Computed values

With PBEsol, we obtain for Hf1 N1 Zr2 (space group Immm) a formation energy per atom of -1.04 eV per atom.
Calculations on corundum-type Mg4Ta2O9 (-2% biaxial strain parallel to (11-20)) with PBEsol (remark: doubtful) yield a hole effective mass (harmonic mean over directions) of 1.225 mₑ.
With r2SCAN, we obtain for Ag1 Au1 Pd4 Sn2 (space group P4/nmm) a k at 589 nm of 2.344 and a k at 193 nm of 1.871.
Experiment gives unstrained GeO2 (rutile, P42/mnm) a band gap of 4.6 eV. Calculations on cristobalite-type germania (space group P4_12_12) (+3.6% shear, axes [100] and [001]) with LDA yield a theoretical electronic band gap of 3.46 eV.
Calculations on Fe5 Ga1 Si2 (space group I4/mmm) with PET-OMat-S (machine-learned potential) yield a single-crystal elastic constant C44 of 150.5 GPa, a VRH Poisson's ratio of 0.262, a polycrystalline longitudinal sound velocity of 6.886 km/s, a polycrystalline transverse sound velocity of 3.912 km/s and a Debye temperature (elastic) of 583.1 K.
With rVV10, we obtain for C4H10Cl2N10Zn (space group C2/c) (at 8 GPa) (remark: doubtful) a me* of 6.90 mₑ.
Calculations on Mg1 Pd1 Zn1 Zr1 (space group F-43m) with PBEsol yield a formation energy per atom of -0.50 eV per atom.
Calculations on Ge2 S1 Te1 (space group Pmc2_1) with r2SCAN (remark: doubtful: it relaxed to a cell whose proportions differ from the given one's by over 8%) yield a formation energy per atom of -0.03 eV per atom.